gallium nitride, Cr at the Ga position (Cr<sub>Ga</sub>), charge -1, spin 2, about C3v symmetry, nucleus: Ga with 4 N at 1.92 to 1.97 Å, 3.17 Å from the atom with the most spin, mean of 3 alike | DD-PBE0 on HSE06 geometries | ⁶⁹Ga nuclear quadrupole coupling eQV_zz/h -10.3 MHz | ∫(ρ↑ − ρ↓) dV over the atom's Voronoi cell 0.011 electrons
beta-gallium oxide, Rh at the Ga position (Rh<sub>Ga</sub>), charge +2, spin 1, on the Ga site with 6 O at a mean 2.00 Å, about Cs symmetry, nucleus: Ga with 4 O at 1.81 to 1.91 Å, 3.41 Å from the atom with the most spin, mean of 2 alike | PBEsol on HSE06 geometries | ⁶⁹Ga nuclear quadrupole coupling eQV_zz/h 25.9 MHz | ∫(ρ↑ − ρ↓) dV over the atom's Voronoi cell 0.001 electrons